Task: estimate the harmonic transition-state theory on RPBE//rev-vdW-DF2 result for the reaction Rh(EtCp)(cod)* → Rh(cyclo[CCH2CH2CHCHCH2CH2CH])(EtCp)* + H* on Rh(211) precovered with 7.9 O per nm² (1.78 nm² cell, cod: 1,5-cyclooctadiene) (remark: the layer rearranges into a higher form than its reference, and a lower one may exist; may be too fast, as any rise to the separated fragments isn't counted; the reactant is unbound in this method, so this means little).
Answer: log10 of the forward rate constant in s⁻¹ (200 °C) -9.0, log10 of the forward rate constant in s⁻¹ (300 °C) -5.3 and log10 of the forward rate constant in s⁻¹ (400 °C) -2.7